Mg₃YZn₃ (0001) surface (P6₃/m, No. 176), film thickness 11.4 Å / optB86b-vdW / density of states within about 0.2 eV of the Fermi energy 0.620 states/eV per atom
Heusler GdPd₂In (110) surface, film thickness 7.1 Å / PBEsol / density of states within about 0.2 eV of the Fermi energy 0.757 states/eV per atom / spin polarisation of the electronic states near the Fermi level -20.32 % / maximum atom-resolved spin moment 6.987 μB